Simulation summary

According to r2SCAN meta-GGA, cubic TiPbO3 [Pm-3m, No. 221] (remark: doubtful: it includes the strain energy of another functional's geometry) has a formation energy per atom of -2.6 eV atom⁻¹. When TiPbO3 (distorted CaTiO3 type, P4mm) is measured, the formation enthalpy is -286.5 kcal/mol (298 K). According to r2SCAN meta-GGA, Sn2GeGa5 [P3m1, No. 156] has a formation energy per atom of 0.1 eV atom⁻¹.